Computed values

| Compound | Symmetry | Case | Theory | Remark | Result |
|---|---|---|---|---|---|
| the aqueous equilibrium [CeF2(H2O)6]⁺ + F⁻ ⇌ [CeF3(H2O)4] + 2 H2O | - | - | LC-ωPBE-D3(BJ)/SMD//B3LYP-D4 with no outer waters | the same calculation in ωB97M-V/SMD missed its lab check; the method's mean absolute error on like measurements is 10.4 log units | common logarithm of the equilibrium binding constant at 25 °C 13.0 |
| sapphire (Al2O3) | - | Ta at an interstitial site (Ta_{i}), charge +1, spin 1, about S6 symmetry, nucleus: Al with 6 O at 1.85 to 1.98 Å, 5.15 Å from the atom with the most spin, mean of 6 alike | PBEsol on HSE06 geometries | - | ²⁷Al quadrupolar coupling constant 2.27 MHz; Voronoi spin population of the atom 0.001 electrons |
| TiN(100) with Zn in place of one Ti atom 2.2 Å below the surface | - | - | r²SCAN+rVV10 on rescaled rev-vdW-DF2 geometries | the same calculation in rev-vdW-DF2 missed its lab check on pure metals | substitutional energy of Zn at the Ti site (μ_Zn and μ_Ti from the pure solids) 3.90 eV; energy of segregation from the corresponding site 4.2 Å deep to this site (negative if favorable) -0.09 eV |
| monoclinic HfO2 | P21/c | Ba on Hf's site next to N on O's site, in its lowest form at each charge | HSE06 | not checked against measurements | hydrostatic strain-induced shift in formation energy for charge state q = -1 at ΔV/V = -1.5%, with EF at the valence band maximum 371 meV; hydrostatic strain-induced shift in formation energy for charge state q = -1 at ΔV/V = +1.5%, with EF at the valence band maximum -384 meV; change in defect formation energy at -2% biaxial strain in the (001) plane for charge state -1, with the Fermi level at the VBM 703 meV; change in defect formation energy at +2% biaxial strain in the (001) plane for charge state -1, with the Fermi level at the VBM -673 meV; change in defect formation energy at -1% strain under uniaxial stress along [100], charge state -1, Fermi level at the VBM 87 meV; change in defect formation energy at +1% strain under uniaxial stress along [100], charge state -1, Fermi level at the VBM -106 meV |
| gaseous Sn(MeCp)2 | - | name: bis(methylcyclopentadienyl)tin | ωB97M-V without VV10//ωB97X-D3(BJ) | not checked against measurements | static isotropic electronic polarizability α_iso 27.1 Å3 |
| amorphous In-Ga oxide (In:Ga = 1:2) | - | In atom (bonded to 5 O and 1 H; to 6 O without the defect; 2.36 Å from the defect) at an O vacancy holding one H (charge -1; as H on metal; the missing O was bonded to 2 In and 1 Ga; nearest metals Ga at 1.6 Å, In at 2.4 Å, In at 2.5 Å, Ga at 3.2 Å and Ga at 3.4 Å) | r²SCAN | such values missed their lab check, which had only other elements; a learned potential made the glass; metals trap two of the electrons, and in HSE06 such forms are almost never as stable as charge +1; includes a lasting rearrangement of the glass | C_Q(¹¹⁵In) 388 MHz; EFG tensor asymmetry 0.61 |
| 4H-CSi | - | substitutional N impurity at the C site complexed with a Si antisite on the C site (N_{C}–Si_{C}), 4H polytype, charge 0, spin 1/2, on the hexagonal site of C and the quasi-cubic site of C, about Cs symmetry, nucleus: Si with 3 C at 1.87 to 1.90 Å and 1 N at 1.88 Å, 2.78 Å from the atom with the most spin | HSE06 | this charge is never the stable one; the isotropic part lacks core polarization | ²⁹Si principal hyperfine coupling constant (smallest in magnitude) -0.01 MHz; intermediate-magnitude principal value of the ²⁹Si hyperfine tensor -1.62 MHz; largest-magnitude principal component of A(²⁹Si) -21.6 MHz |
| gaseous SiEt(OMe)2 | - | name: ethyldimethoxosilicon | binary-encounter-Bethe (BEB) theory on G0W0 levels//ωB97X-D3(BJ) | not checked against measurements | electron-impact TICS at 50 eV 17.7 Å²; electron-impact TICS at 70 eV 18.9 Å²; electron-impact TICS at 100 eV 18.5 Å²; electron-impact TICS at 200 eV 14.8 Å²; electron-impact TICS at 500 eV 8.72 Å²; electron-impact TICS at 1000 eV 5.30 Å² |
| wurtzite OZn | No. 186 | substitutional As impurity at the O site (As_{O}), spin-polarized, total moment 1 μB at charge state +2 and 2 μB at charge state +1, not the lowest-energy structure but a metastable one at charge state +2 | r²SCAN | one charge is never the lowest (negative U); one charge would lose its carrier to a band; such values missed their lab check | energy of the effective phonon mode at charge +2, 1D configuration coordinate for the +2/+1 transition 17 meV; Franck–Condon relaxation energy in charge state +1 after a vertical transition from charge state +2 0.43 eV; Huang–Rhys factor in charge state +1, starting from the geometry of charge state +2 14; energy of the effective phonon mode at charge +1, 1D configuration coordinate for the +2/+1 transition 21 meV; emission bandwidth at 0 K for electron capture by a center of charge +2 0.32 eV |
| amorphous InGaZnO4 with a surface OH density of 6.9 nm⁻² | - | band of the O-H stretch of weakly hydrogen-bonded OH bonded to Ga and W (one mode per cell) at the reacting site before the step O-WF5* + H2O → O-WF4(OH)* + HF (earlier: WF6 binds at O-H and loses F as HF), cell area 1.2 nm² | rev-vdW-DF2 | one small patch, and a learned potential made the glass | ⟨d⟩ of the stretching bonds 0.982 Å |
| molybdenum (110) with 0.5 monolayer of adsorbed oxygen in threefold hollow sites, forming a (2×1) superstructure | - | one impact of a neutral 25 eV Ar atom, normal incidence (polar angle 0°), impact parameter 0.1 Å to the highest atom (O), 0.10 Å to O 1.1 Å above the top and 1.65 Å to Mo at the top, slab temperature 0 K, depths below the host's topmost atom, negative above | r²SCAN molecular dynamics | one trajectory, not a mean | projectile nearest-neighbour distance after 1.2 fs 3.32 Å; projectile nearest-neighbour distance after 7.1 fs 2.67 Å; projectile nearest-neighbour distance after 13.1 fs 2.05 Å; projectile nearest-neighbour distance after 19.6 fs 1.58 Å; projectile nearest-neighbour distance after 24.6 fs 1.56 Å; projectile nearest-neighbour distance after 32.8 fs 2.19 Å |
| In-Ga-Zn oxide (amorphous, 1:3:2 metal atomic ratio) | - | Zn atom (bonded to 5 O; 3.40 Å from the defect) at interstitial H (charge -1; as H on metal; nearest metals Ga at 1.8 Å, In at 2.1 Å, Ga at 2.5 Å, Zn at 2.6 Å and Ga at 2.6 Å) | r²SCAN | such values missed their lab check; a learned potential made the glass; usually not the lowest form at this charge | ⁶⁷Zn quadrupole coupling constant (C_Q) 24.1 MHz; EFG tensor asymmetry 0.28 |